transition-state theory on rev-vdW-DF2//r2SCAN+rVV10 gives the reaction SiMe3(NHSiMe3) → SiMe3* + NHSiMe3* (with one of the surface's OH pulled off it and onto the Si, so that the unit has no bond to the surface; SiMe3(NHSiMe3) = hexamethyldisilazane) on a-HfO$_2$ with a surface OH coverage of 6.7 per nm² (supercell area 1.19 nm², p$_{gas}$ = 10 Pa) (remark: this method missed its lab check on sticking probabilities; one patch of a glass that a learned potential made; with estimated vibrations) a log10 k$_{fwd}$ (k$_{fwd}$ in s⁻¹, adsorbed reactant) at 250 °C of -1.8.
transition-state theory on rev-vdW-DF2//r2SCAN+rVV10 predicts that the reaction F* + Hf(MeCp)2Me(OMe) → OMe* + Hf(MeCp)2MeF (Hf(MeCp)2Me(OMe) = methoxo(methyl)bis(methylcyclopentadienyl)hafnium) on SiO$_2$ (amorphous, 4.1 surface F per nm²) (supercell area 1.45 nm², p$_{gas}$ = 10 Pa) (remark: this method missed its lab check on sticking probabilities; a higher saddle may lie on the way; an unconfirmed saddle; from a constrained structure, not a true saddle; one patch of a glass that a learned potential made; the adsorbed molecule has a nearly broken bond; the slab has a lower form) has a log10 k$_{fwd}$ (k$_{fwd}$ in s⁻¹, adsorbed reactant) at 250 °C of 6.3.